Calculated properties

Q: What does GGA-PBEsol give for RbScGeBr6 (space group P312) (remark: doubtful)?
A: The m_e* is 7.27 m_e.

Q: What does WC give for Na2 O4 Sb1 Y1 (space group #10)?
A: The m_e* is 0.43 m_e.

Q: What does HSE give for Al1 Ga1 In2 S4 (space group #121)?
A: The m_e* is 0.19 m_e.

Q: What does M06-SX give for AuAlSe2 (space group R-3m)?
A: The m_e* is 0.29 m_e.